Computed values

Compound  Space group  Case  Method  Remark  Threshold Xe ion energy for any lasting displacement damage [eV]  Electron beam energy threshold for any lasting displacement damage [keV]
silicon nitride  -  recoil event initiated on the nitrogen sublattice, β-Si₃N₄ structure, PKA off the threefold axes with 3 Si neighbors, 182-atom supercell, 0 K, recoil toward one neighbor at ~3° to that bond axis, 3° from the direction to a bonded neighbor, 90° from the c axis, impact parameter 0.1 Å with the Si atom 1.7 Å ahead  r2SCAN molecular dynamics  not checked against measurements; from the kinematics of one head-on collision with a free atom  129  233
MgO  Fm-3m  recoiling Mg atom, bonded to 6 O, 184-atom cell at 0 K, kicked about 3° off [211], 37° from pointing at a bonded neighbour, on a line that passes 1.1 Å from the O atom 3.5 Å ahead  r2SCAN molecular dynamics  this method missed its lab check in oxides; from the kinematics of one head-on collision with a free atom  102  422
aluminum nitride  P6₃mc  recoil event initiated on the nitrogen sublattice, wurtzite phase, primary knock-on atom with 4 Al nearest neighbors, 192-atom simulation cell, T = 0 K, initial velocity along [-0.79 -0.21 1 -0.34], 40° from the vector to a nearest neighbor, aimed 1.2 Å wide of the Al atom 1.5 Å ahead  r2SCAN molecular dynamics  not checked against measurements; from the kinematics of one head-on collision with a free atom  81.5  157
aluminum oxide  -  recoil event initiated on the aluminum sublattice, corundum phase, 190 atoms, 0 K, recoil atom 6-fold coordinated by O, initial velocity at ≈3° to [0001] and 46° to the vector toward a coordinating atom, along a line passing 0.1 Å from the Al atom 2.6 Å in front  r2SCAN molecular dynamics  this method missed its lab check in oxides; from the kinematics of one head-on collision with a free atom  46.0  256
silicon  Fd3̄m  recoil event initiated on the silicon sublattice, 144-atom simulation box at 0 K, 4 bonded Si neighbours, knock-on along [-0.33 -0.95 -1] at 49° to the direction towards one of them, Si atom 3.7 Å forward along the recoil axis and 0.9 Å off it  r2SCAN molecular dynamics  not checked against measurements; may be too low, as the damage wasn't relaxed; from the kinematics of one head-on collision with a free atom  19.6  129